First-principles data

Crystal  Case  Method  Result
Te-doped antipolar orthorhombic Pbca Hf₀.₅Zr₀.₅O₂ with 3.12% of the cation sites occupied by Te  stress-free, one quasi-random Zr16Hf15TeO64 cell  r²SCAN+rVV10  Bader charge of Te (average) 2.48 e; Bader charge of Hf (average) 2.73 e; Bader charge of Zr (average) 2.69 e; Bader charge of O (average) -1.35 e
Te-substituted ZrO₂ (monoclinic, P21/c) with a Te cation fraction of 3.12%  stress-free, one quasi-random Zr31TeO64 cell  r²SCAN+rVV10  Bader charge of Te (average) 2.49 e; Bader charge of Zr (average) 2.68 e; Bader charge of O (average) -1.34 e